Simulation summary

A Ga atom (neighbours O at 1.80, 1.91, 1.94 and 1.95 Å; nearest metal Zn at 2.79 Å; 2.25 Å from the defect) at an O vacancy holding two H (charge +1; as two H on metals; the missing O was bonded to 2 In, 1 Ga and 1 Zn; nearest metals Ga at 1.7 Å, Zn at 2.0 Å, In at 2.6 Å, In at 2.9 Å and Ga at 3.1 Å) in low-density amorphous structure of InGaZnO4 at 5.53 grams per cubic centimetre was studied in LAK on r2SCAN geometries (remark: a learned potential made the glass; the structure isn't a minimum in HSE06; the isotropic part lacks core polarization; this form is never the stable one in HSE06), where its ⁶⁹Ga Fermi-contact hyperfine constant equals -92.4 MHz, its gallium-69 principal hyperfine value of least magnitude equals -78.4 MHz, its intermediate-magnitude principal component of the gallium-69 hyperfine interaction equals -98.8 MHz and its largest-magnitude ⁶⁹Ga A-tensor principal component equals -99.9 MHz.

Within LAK on r2SCAN geometries, a Ga atom (neighbours O at 1.81, 1.86, 1.86 and 1.86 Å; nearest metal Ga at 2.78 Å; 4.67 Å from the defect) at an O vacancy (charge +1; the missing O was bonded to 3 Ga; nearest metals Ga at 1.7 Å, Ga at 2.5 Å, Ga at 2.6 Å, Ga at 3.6 Å and Ga at 3.6 Å) in amorphous-phase Ga2O3 (remark: not checked against measurements; a learned potential made the glass; the isotropic part lacks core polarization; this form is never the stable one in HSE06) is found to have a ⁶⁹Ga Fermi-contact hyperfine constant of 46.9 MHz, a gallium-69 principal hyperfine value of least magnitude of 44.5 MHz, an intermediate-magnitude principal component of the gallium-69 hyperfine interaction of 44.6 MHz and a largest-magnitude ⁶⁹Ga A-tensor principal component of 51.6 MHz.

Within HSE06 on r2SCAN geometries, a Ga atom (neighbours O at 1.88, 1.89, 1.92, 2.02 and 2.30 Å; H at 1.90 Å; nearest metal Zn at 2.84 Å; 1.9 Å from the defect) at an O vacancy holding one H (charge 0; as H on metal; the missing O was bonded to 3 Ga; nearest metals Ga at 1.8 Å, Ga at 2.0 Å, Ga at 2.1 Å, Ga at 3.2 Å and Ga at 3.4 Å) in amorphous Ga-Zn-O with Ga:Zn = 5:1 (remark: not checked against measurements; a learned potential made the glass; it may ionize in a larger cell; this method's Ga and In couplings were 30 to 70% too small in two measured radicals; the isotropic part lacks core polarization; this form is never the stable one in HSE06) is found to have a ⁶⁹Ga Fermi-contact hyperfine constant of 108 MHz, a gallium-69 principal hyperfine value of least magnitude of 103 MHz, an intermediate-magnitude principal component of the gallium-69 hyperfine interaction of 104 MHz and a largest-magnitude ⁶⁹Ga A-tensor principal component of 118 MHz.

A Ga atom (neighbours O at 1.87, 1.92, 1.99 and 2.21 Å; nearest metal Ga at 2.89 Å; 1.8 Å from the defect) with the most spin in its sphere at an O vacancy (charge +1; the missing O was bonded to 2 Ga and 1 Zn; nearest metals Ga at 1.8 Å, Zn at 2.0 Å, Ga at 2.7 Å, Ga at 3.5 Å and Ga at 3.6 Å) in amorphous Ga-Zn-O with Ga:Zn = 1:1 was studied in HSE06 on r2SCAN geometries (remark: not checked against measurements; a learned potential made the glass; this method's Ga and In couplings were 30 to 70% too small in two measured radicals; the isotropic part lacks core polarization; this form is never the stable one in HSE06), where its ⁶⁹Ga Fermi-contact hyperfine constant equals 2739 MHz, its gallium-69 principal hyperfine value of least magnitude equals 2664 MHz, its intermediate-magnitude principal component of the gallium-69 hyperfine interaction equals 2665 MHz and its largest-magnitude ⁶⁹Ga A-tensor principal component equals 2888 MHz.